First-principles data

In experiments on V6O13 (C2/m), the density is 3.92 g/cm³.
Q: What does DFT-r2SCAN give for V6O13 (C2/m)?
A: The calculated density is 3.95 g cm⁻³, the E_compound − E_competing phases is -11 meV atom⁻¹, the cohesive energy per atom is 6.01 eV atom⁻¹ and the electronic density of states at the Fermi level N(EF) is 0.23 per eV per atom.

In experiments on ZnAs2O4 (leiteite, P21/c), the density is 4.62 g/cm³ (single crystal).
Task: estimate the r²SCAN+rVV10 result for ZnAs2O4 (Pnma).
Answer: calculated density 4.71 g cm⁻³, E_compound − E_competing phases 41 meV atom⁻¹ and cohesive energy per atom 4.11 eV atom⁻¹